At the strained cells' stresses (r2SCAN+rVV10) level, Na3As [P6_3/mmc] (temperature: 300, carriers: electrons, doping: 19) shows a longitudinal modulus used as AMSET input of 47 GPa.
At the DFT (r2SCAN) level, ordered In0.5Ga0.5N [P-4m2] (temperature: 300, carriers: electrons, doping: 19) shows a longitudinal modulus used as AMSET input of 266 GPa.
According to strained cells' stresses (r2SCAN+D4), Lu6Y4Te15 [C2/m] (temperature: 300, carriers: electrons, doping: 19) has a longitudinal modulus used as AMSET input of 50 GPa.